{"compound": "single Cr adatom on the Mo(110) surface", "method": "r²SCAN+rVV10", "remark": "functionals disagree on its spin", "shortest distance to an Mo atom at the most stable adsorption site [Å]": 2.61, "elevation above the unadsorbed surface's outermost atom at the energetically lowest site [Å]": 2.06, "Bader charge in the ground-state adsorption site [e]": 0.27, "absolute Hirshfeld spin moment of the adatom at its most stable site [μ_B]": 4.01}